{"compound": "α-cristobalite SiO2(101) surface with 4.9 single silanol groups per nm²", "system": "band of the antisymmetric Si-O stretch of O bonded to La and two Si (one mode per cell) at the reacting site after the step La-O-H* + HfCl4 → La-O-HfCl3* + HCl (earlier: LaCp3 binds at O-H and loses Cp as CpH, then H2O replaces the grafted group's Cp with OH, releasing CpH (twice)), 1.6 nm² per periodic cell", "method": "rev-vdW-DF2", "remark": "not checked against measurements; the product may have lower forms", "IIR per cell (E ⊥ surface) [km/mol]": 260}